crystal, space group, case, functional, remark, computed band gap [eV]
SnGa₂Te₄, #12, on the lattice of Ga2GeTe4, HSE12s, -, 0.00
Ag₂SrSiS₃Se, #1, -, HSE06, -, 1.52
Zn₂Ag₄CaSr₅, #12, at 4 GPa, HSE06, -, 0.00
ordered CaSe₀.₈Te₀.₂, #87, -, B1WC, -, 2.78
Al₂PtCo, #26, on the lattice of CoCuAl2, HSE06, -, 0.00
Os₂TiGe, #225, -, HSE06, doubtful, 0.65
ZnTaZr, #74, -, HSE06, -, 0.00
Rb2AuCuTe2, P-6m2, on the lattice of K2AuCuTe2, vdW-DF, -, 0.00
Bi₂Ca₂Sr, #164, -, N12-SX, -, 1.29
AlWNbTi, #35, -, HSE12s+SOC, -, 0.00
InLiCs₂F₆, #164, +0.75% shear strain between [11-20] and [0001], r2SCAN+rVV10, -, 6.56
TiHfSe₂Te₂, #6, -, OFR2, -, 0.00